Simulation summary

MoPt3 (Pm-3m), on the lattice of CrPt3 by DFT-LDA -> average DOS within approximately ±0.2 eV of the Fermi level 1.437 states/eV per atom, mean Fermi velocity ⟨v_F⟩ 3.160 10⁵ m/s, largest on-site spin moment 0.000 Bohr magnetons
NiZn2Al6 (P-62m) by DFT-LDA -> average DOS within approximately ±0.2 eV of the Fermi level 0.296 states/eV per atom
MgLu3N (Pm-3m) by r2SCAN meta-GGA -> ρ 8.809 g cm⁻³, mean NN distance 2.564 Å, length of lattice vector a 4.735 Å, average distance from the Lu site to its 2 nearest neighbors 2.368 Å
SrMgInZn (R3m) by AM05 -> formation energy -0.18 eV atom⁻¹
V2CGa (R-3m) by HSE06 hybrid DFT -> volume per atom 11.7 Å^3/atom
Zr3RhAl3Sn2 (P-62m) by r2SCAN meta-GGA -> ρ 6.620 g cm⁻³, mean NN distance 2.681 Å, length of lattice vector a 7.035 Å, c-axis length 4.067 Å, average distance from the Zr site to its 11 nearest neighbors 3.084 Å
Mg2CdZnSe4 (P-4m2) by DFT (PBEsol) -> θ_D from elastic constants 224.6 K
Heusler MnCo2Si (Fm-3m) by v2-sregTM -> average DOS within approximately ±0.2 eV of the Fermi level 0.313 states/eV per atom, mean Fermi velocity ⟨v_F⟩ 5.010 10⁵ m/s, DOS spin polarization near E_F 99.99 %, largest on-site spin moment 2.968 Bohr magnetons; vs measured: ordered moment 3.6 μB (L21, for Mn)